{"formula": "alpha-quartz germanium dioxide", "sg": "P3_121", "case": "yttrium replacing germanium, charge +1, spin 1, about C1 symmetry, nucleus: Ge with 4 O at 1.72 to 1.81 Å, 4.04 Å from the atom with the most spin", "xc": "r2SCAN on HSE06 geometries", "remark": "a lower, rearranged state exists; the ground state is unsure", "nuclear quadrupole coupling constant C_Q of ⁷³Ge [MHz]": -27.0, "Voronoi spin population of the atom [electrons]": -0.010}